Calculated properties

Compound	Space group	Theory	Remark	Result
CrB-type ZrAl	Cmcm	DFT-PBEsol	-	N(E) within ~0.2 eV of EF 0.757 states/eV per atom
TiSn3C4	P3m1	PET-MAD-S 1.6 (machine-learned potential)	-	C44 60.02 GPa; ν (Hill average) 0.281; polycrystalline longitudinal elastic wave velocity vl 6.327 km/s; polycrystalline shear wave velocity 3.492 km/s; elastic Debye temperature θD 466.2 K
ScAlRu2	Fm-3m	hybrid DFT (HSE06)	doubtful: it includes the strain energy of another functional's geometry	ΔH_mix relative to ScRu (Pm-3m) and AlRu (Pm-3m) 58.61 meV atom⁻¹
Rb2NaLiTe2	P-4m2	PET-OMat-S (machine-learned potential)	-	C44 7.59 GPa; ν (Hill average) 0.273; polycrystalline longitudinal elastic wave velocity vl 2.838 km/s; polycrystalline shear wave velocity 1.587 km/s; elastic Debye temperature θD 159.4 K
MoVTe4	P-6m2	optB88-vdW	-	total magnetic moment per atom 0.16 μ_B/atom
LaBr2I	R-3m	DFT (LDA)	-	calculated minimum direct band gap 2.176 eV
PtCuS2	Pmna	DFT (r2SCAN)	-	V/N 18.3 Å3/atom
BaCaZnAs2	Cmc21	DFT-PBEsol	-	hole effective mass (harmonic mean over directions) 0.247 mₑ; polycrystalline shear modulus in the Voigt-Reuss-Hill approximation 29.81 GPa; Young's modulus E in the Hill approximation 74.07 GPa; ν (Hill average) 0.242; polycrystalline longitudinal elastic wave velocity vl 4.164 km/s
Ag4Br2I5Cl	Cm	r²SCAN+D3(BJ)	-	density 5.587 g/cc; average distance from each atom to its closest neighbor 2.662 angstrom; unit-cell parameter a 14.31 angstrom; b lattice parameter 7.881 angstrom; unit-cell parameter c 7.651 angstrom; angle β between the conventional lattice vectors a and c 119.6 °
PtInF6	C2/m	r²SCAN+rVV10	-	frequency of the lowest Γ-point optical mode (negative values denote imaginary frequencies) 63.91 cm^-1
Ag2ZnHfTe4	I-4	SevenNet-l3i5 (machine-learned potential)	-	C44 13.70 GPa; ν (Hill average) 0.386; polycrystalline longitudinal elastic wave velocity vl 2.895 km/s; polycrystalline shear wave velocity 1.249 km/s; elastic Debye temperature θD 130.6 K
ZrWO4	Pc	PET-MAD-S 1.6 (machine-learned potential)	-	bulk modulus B 209 GPa
CuCdHgAs2O8	P1	DFT (r2SCAN)	-	calculated band gap 1.36 eV
TaZrCrRu	P4mm	AM05+SOC	-	total magnetic moment per atom 0.13 μ_B/atom
BaMgTe2	R3m	DFT-PBEsol	-	frequency of the lowest Γ-point optical mode (negative values denote imaginary frequencies) 74.62 cm^-1; mean phonon thermal conductivity κph at a temperature of 300 K 1.895 W/(m K); lattice contribution to the thermal conductivity normal to the c axis at 300 K 1.685 W/(m K); lattice thermal conductivity in the c direction at 300 K 2.315 W/(m K); Tr(κL)/3 at 300 K with zero isotopic mass variance 1.914 W/(m K)
Al2GaB6	R-3m	hybrid DFT (HSE06)	-	ΔEf 0.11 eV atom⁻¹